vanadium oxydibromide (VOBr2) (space group Immm), ferromagnetic (001) planes stacked antiferromagnetically; LDA; net magnetization: 0.00 μB/atom
RuCo2Ni (space group Cm), +3% isotropic strain within the (010) plane; r2SCAN; net magnetization: 1.25 μB/atom
Ca2CuF8 (space group C2/m), +2% isotropic strain within the (010) plane; r2SCAN; net magnetization: 0.09 μB/atom
InTiTe2 (space group P4/mmm); SCAN; net magnetization: 0.51 μB/atom
SrCrO2 (space group P4/mmm), in the SrCuO2 lattice; PBEsol; net magnetization: 0.74 μB/atom
LaMnSbO6 (space group P312), 6 GPa; HSE06; net magnetization: 0.33 μB/atom
Fe2CoNiGe8 (space group Immm), +1.6% isotropic strain within the (010) plane; LDA; net magnetization: 0.09 μB/atom
UGeSe (space group I4/mmm), +1% strain applied along the [001] axis; PBEsol+SOC (remark: doubtful); net magnetization: 0.44 μB/atom
MnPt7Si2 (space group I4/mmm), -2% uniaxial strain along [001]; r2SCAN; net magnetization: 0.46 μB/atom
Ba3HfMn2O9 (space group P-3m1), [0001]–[11-20] shear strain: +1.5%; TASK; net magnetization: 0.00 μB/atom
Mo3Co4Sn2 (space group P-3m1), [1-100]–[0001] shear strain: +2.25%; r2SCAN; net magnetization: 0.81 μB/atom
Ca2FePbO6 (space group I4/m); PBEsol (remark: not the ground state); net magnetization: 0.26 μB/atom
VSn2 (space group P6422), in the NbSn2 lattice; PBEsol; net magnetization: 0.22 μB/atom
CoPt2Ni3 (space group Pmmm), 4 GPa; LDA; net magnetization: 0.69 μB/atom
Sc4Fe3Pd (space group Cmmm), on the lattice of Sc4Ru3Pd; PBEsol; net magnetization: 0.21 μB/atom
MnNi5Cu2 (space group I4/mmm), 4 GPa; PBEsol; net magnetization: 0.62 μB/atom